At the N12 level, tetragonal K2O (P4_2/mnm) (remark: doubtful) shows a hole effective mass mh* harmonically averaged over directions of 4.152 m_0.